DFT results

1. C15 TiCr₂, +1% strain along [111], no Poisson relaxation: PET-OMat-S (machine-learned potential) ΔE vs. the undeformed cell 1.152 meV per atom, longitudinal stress in uniaxial tension (+) or compression (−) 2.756 GPa
2. MgS (P42/mnm), +2% biaxial strain in the (110) plane, other dimensions held: PBEsol ΔE vs. the undeformed cell 7.417 meV per atom, avg. in-plane stress (+ = tension) 2.439 GPa
3. ZrS₂Br₂ (C2/m), biaxial ε∥ = -1%, (001) plane: r2SCAN+D3(BJ) ΔE vs. the undeformed cell 1.447 meV per atom, avg. in-plane stress (+ = tension) -0.891 GPa
4. SnGe₃Si₆ (R3m), biaxial ε∥ = -1.2%, (0001) plane: PBEsol ΔE vs. the undeformed cell 3.279 meV per atom, avg. in-plane stress (+ = tension) -1.990 GPa
5. Cd₃ZnSTe₃ (R3m), biaxial ε∥ = +1.5%, (112̄0) plane: PBEsol ΔE vs. the undeformed cell 3.302 meV per atom, avg. in-plane stress (+ = tension) 1.169 GPa
6. Sn3Pb3S2Se4 (C2), +1% biaxial strain in the (010) plane: N12 ΔE vs. the undeformed cell 1.231 meV per atom, avg. in-plane stress (+ = tension) 0.821 GPa
7. Si (C2/m), biaxial ε∥ = +3%, (001) plane: PET-OMAD-S (machine-learned potential) ΔE vs. the undeformed cell 16.31 meV per atom, avg. in-plane stress (+ = tension) 4.090 GPa
8. SrCu₂SiS₄ (I4̄2m), biaxial ε∥ = +2.4%, (001) plane: PBEsol ΔE vs. the undeformed cell 5.548 meV per atom, avg. in-plane stress (+ = tension) 2.048 GPa
9. rhombohedral CdSnO₃, uniaxially strained by -1.5% along [112̄0]: MACE-MPA-0 (machine-learned potential) ΔE vs. the undeformed cell 1.468 meV per atom, longitudinal stress in uniaxial tension (+) or compression (−) -2.282 GPa
10. chalcostibite CuSbS₂, biaxial ε∥ = -0.5%, (001) plane: PET-MAD-S 1.6 (machine-learned potential) ΔE vs. the undeformed cell 0.309 meV per atom, avg. in-plane stress (+ = tension) -0.476 GPa
11. B₃As₂Sb (I4̄m2), biaxial ε∥ = +2%, (001) plane: PBEsol ΔE vs. the undeformed cell 9.571 meV per atom, avg. in-plane stress (+ = tension) 5.002 GPa
12. ZrSe₃ (P2₁/m), +2% strain along [010], no Poisson relaxation: optPBE-vdW ΔE vs. the undeformed cell 3.435 meV per atom, longitudinal stress in uniaxial tension (+) or compression (−) 2.195 GPa